First-principles data

F on the O site (site 4 of 8) in hafnium niobium titanium oxide (HfNb2TiO8) (Pm, no. 6) (1 in every 16 substituted) was studied in r²SCAN (remark: doubtful), where its substitutional energy equals 0.8 eV.

Ag substituting for Rh in C15 LaRh2 (Fd-3m) (1 in 16) was studied in DFT-LDA (remark: doubtful: it includes the strain energy of another functional's geometry), where its substitutional energy equals 0.7 eV.

Hf on the Sb site (next to 6 Te) in GeSb4STe6 (P-3m1, no. 164) (1 in every 12 substituted) was studied in r2SCAN+rVV10 (remark: doubtful), where its substitutional energy equals -1.5 eV.

Within SevenNet-0 (machine-learned potential), Pb substituting for Ti in NiAs-type TiSe (P63/mmc) (1 in 18) is found to have a substitutional energy of 2.8 eV.

Co substituting for Ru (site 1 of 2) in Ca2Ru2O7 (Imma) (1 in 8) was studied in BEEF-vdW (remark: doubtful: it includes the strain energy of another functional's geometry), where its substitutional energy equals 1.4 eV.

Nb substituting for Pb in beta-PbO2 (P42/mnm) (1 in 8) was studied in r²SCAN, where its substitutional energy equals -6.8 eV.

Within r²SCAN, Ru substituting for Nb (5-fold site) in Ba2Nb5O9 (P4/mmm) (1 in 10) is found to have a substitutional energy of 3.0 eV.

P on the S site in zirconium lead sulfide (Zr5Pb3S) (P6_3/mcm, no. 193) (1 in every 4 substituted) was studied in PET-OMat-S (machine-learned potential), where its substitutional energy equals 0.3 eV.

Within TM, Ga on the Si site (9-fold site) in lanthanum nickel silicide (LaNi6Si4) (P-6m2, no. 187) (1 in every 12 substituted) (remark: doubtful: it includes the strain energy of another functional's geometry) is found to have a substitutional energy of 0.9 eV.

S on the Se site in Y6Te3Se2 (C2/m, no. 12) (1 in every 6 substituted) was studied in optPBE-vdW (remark: doubtful: it includes the strain energy of another functional's geometry), where its substitutional energy equals -0.6 eV.

Pd on the Ir site in uranium iridium silicide (UIrSi3) (I4mm, no. 107) (1 in every 5 substituted) was studied in rVV10, where its substitutional energy equals 0.9 eV.

Mo on the Ti site in zirconium titanium arsenide (ZrTiAs2) (P6_3mc, no. 186) (1 in every 8 substituted) was studied in r²SCAN, where its substitutional energy equals 2.3 eV.